First-principles data

We ran r²SCAN on r²SCAN+rVV10 geometries on intact adsorbed GaMe3 on clean (110) surface of molybdenum (θ = 0.89 nm⁻²) (remark: at best metastable, as a reacted form is lower) and found that its Φ (with adsorbate) is 4.01 eV. When reacted PhSH (split into C6H5S (on O and Ru) and H (on Ru)) on Ru(0001), with a quarter layer of O in hcp hollows (2×2) (coverage 0.99 per nm²) is calculated with r²SCAN on r²SCAN+rVV10 geometries (remark: other products may be lower), the Φ (with adsorbate) is 4.54 eV. When reacted InCl3 (split into Cl2In (on Ir) and Cl (on Ir)) on clean (111) surface of iridium (θ = 0.98 nm⁻²) is calculated with r²SCAN on r²SCAN+rVV10 geometries (remark: other products may be lower), the Φ (with adsorbate) is 5.86 eV. When intact adsorbed HNEt2 on NiSi(010) (clean surface, Pnma indexing, b = shortest axis) (θ = 0.89 nm⁻²) is calculated with r²SCAN on r²SCAN+rVV10 geometries (remark: the thin slab distorts; the surface is metastable, as it has a lower form), the Φ (with adsorbate) is 3.56 eV. When intact adsorbed ZrCl4 on clean TiN(100) (θ = 0.86 nm⁻²) is calculated with r²SCAN on r²SCAN+rVV10 geometries, the Φ (with adsorbate) is 3.70 eV. When intact adsorbed HCOOH on clean RuAl(110) (θ = 1.00 nm⁻²) is calculated with r²SCAN on r²SCAN+rVV10 geometries (remark: at best metastable, as a reacted form is lower), the Φ (with adsorbate) is 4.17 eV. We ran r²SCAN on r²SCAN+rVV10 geometries on reacted POCl3 (split into Cl2OP (on Cu) and Cl (on Cu)) on clean (111) surface of copper (θ = 1.14 nm⁻²) (remark: other products may be lower) and found that its Φ (with adsorbate) is 5.20 eV. When reacted AlMe2(OiPr) (split into C4H10AlO (on Co and Si) and CH3 (on Si)) on CoSi₂(111) without adsorbates, its outer trilayer consisting of one Co plane between two Si planes (θ = 0.91 nm⁻²) is calculated with r²SCAN on r²SCAN+rVV10 geometries (remark: other products may be lower), the Φ (with adsorbate) is 4.10 eV. We ran r²SCAN on r²SCAN+rVV10 geometries on intact adsorbed ZnMe2 on clean NiAl(110) (θ = 1.08 nm⁻²) (remark: at best metastable, as a reacted form is lower) and found that its Φ (with adsorbate) is 4.68 eV. When intact adsorbed hexafluoroacetylacetone (enol) on clean (110) surface of tungsten (θ = 0.88 nm⁻²) is calculated with r²SCAN on r²SCAN+rVV10 geometries, the Φ (with adsorbate) is 5.00 eV. When intact adsorbed SiH2Cl2 on TiSi₂(001) (Strukturbericht C54, clean surface) (θ = 0.64 nm⁻²) is calculated with r²SCAN on r²SCAN+rVV10 geometries (remark: the thin slab distorts; the surface is metastable, as it has a lower form; at best metastable, as a reacted form is lower), the Φ (with adsorbate) is 4.53 eV. When intact adsorbed acetylacetone (enol) on clean (0001) surface of cobalt (θ = 1.19 nm⁻²) is calculated with r²SCAN on r²SCAN+rVV10 geometries, the Φ (with adsorbate) is 3.97 eV.